Simulation summary

DFT-PBE gives neutral antisite C on the N sublattice in Ti2CN (space group R-3m, #166) (28-atom cell) a density of states within about 0.4 eV of the Fermi level of 0.298 states/eV per atom.
DFT (LDA) predicts that N-site O (next to 4 Hf, 1 Ti and 1 Zr) in HfZrTiN3 (space group I4mm, #107) (6.67% O) has a density of states within about 0.4 eV of the Fermi level of 0.378 states/eV per atom.
DFT-PBE predicts that TaSiC2 (space group P3m1, #156) has a density of states within about 0.4 eV of the Fermi level of 0.352 states/eV per atom.
DFT-PBEsol gives a neutral vacant Ga site in MAX-phase Mo2GaC (32-atom cell) a density of states within about 0.4 eV of the Fermi level of 0.565 states/eV per atom.
DFT-r2SCAN predicts that Sc-site Zr in Sc4Ir7Si6 (space group Im-3m, #229) (1 in 8) has a density of states within about 0.4 eV of the Fermi level of 0.394 states/eV per atom.
DFT (LDA) gives SnPb3Ge2Si2 (space group Fmm2, #42) a density of states within about 0.4 eV of the Fermi level of 0.334 states/eV per atom and an energy of mixing from Sn2GeSi and Pb2GeSi in the Pmm2 structure of 15.05 meV/atom.
DFT (LDA) predicts that substitutional Al in bct indium (1 in 27) has a density of states within about 0.4 eV of the Fermi level of 0.422 states/eV per atom.
DFT-PBE predicts that Nb-site Si in NbZrO4 (space group P-4m2, #115) (under -2.4% of biaxial strain in the (001) plane, 1 in 4) (remark: doubtful) has a density of states within about 0.4 eV of the Fermi level of 0.438 states/eV per atom.
revPBE predicts that SrPdZnSi2 (space group I-4m2, #119) has a density of states within about 0.4 eV of the Fermi level of 0.328 states/eV per atom.
DFT-PBEsol gives neutral antisite As on the Ta sublattice (next to 2 As and 4 P) in Ta2AsP (space group Imm2, #44) (36-atom cell) a density of states within about 0.4 eV of the Fermi level of 0.294 states/eV per atom.
DFT (LDA) predicts that a neutral C interstitial in TaNbCN (space group R3m) (28-atom cell) has a density of states within about 0.4 eV of the Fermi level of 0.315 states/eV per atom.
rSCAN predicts that NbMoSe4 (space group Pmma) (remark: doubtful) has a density of states within about 0.4 eV of the Fermi level of 0.469 states/eV per atom.